## trimanganese tellurate (Mn3TeO6) (R-3)
r2SCAN meta-GGA results
volumetric mass density: 5.36 g cm⁻³
decomposition energy ΔEd (compound minus competing phases): 125 meV per atom
cohesive energy per atom: 4.58 eV atom⁻¹
measured: density 5.31 g/cm³ (Mg3TeO6 type, X-ray density)

## orthorhombic yttrium nickelate
r2SCAN meta-GGA results
volumetric mass density: 6.19 g cm⁻³
decomposition energy ΔEd (compound minus competing phases): -50 meV per atom
cohesive energy per atom: 5.98 eV atom⁻¹
D(EF): 0.11 per eV per atom

## LiCu7Zn16Al8S32 (I-42m)
B3LYP results
volumetric mass density: 3.53 g cm⁻³
decomposition energy ΔEd (compound minus competing phases): 1 meV per atom

## MnGa7Ta8F48 (P1)
PBE0 results
volumetric mass density: 3.77 g cm⁻³
decomposition energy ΔEd (compound minus competing phases): 26 meV per atom

## Sr2BeO3 (Cmce)
r2SCAN meta-GGA results
volumetric mass density: 4.85 g cm⁻³
decomposition energy ΔEd (compound minus competing phases): 16 meV per atom
cohesive energy per atom: 5.61 eV atom⁻¹

## Sc17VB36 (R-3m)
r2SCAN meta-GGA results
volumetric mass density: 3.74 g cm⁻³
decomposition energy ΔEd (compound minus competing phases): 6 meV per atom
cohesive energy per atom: 6.38 eV atom⁻¹
D(EF): 0.28 per eV per atom

## AsS2 (P21)
r2SCAN+rVV10 results
volumetric mass density: 3.39 g cm⁻³
decomposition energy ΔEd (compound minus competing phases): 18 meV per atom
cohesive energy per atom: 3.20 eV atom⁻¹

## potassium tetrafluoromanganate(III) (KMnF4) (P21/c)
r2SCAN meta-GGA results
volumetric mass density: 3.29 g cm⁻³
decomposition energy ΔEd (compound minus competing phases): 14 meV per atom
cohesive energy per atom: 4.25 eV atom⁻¹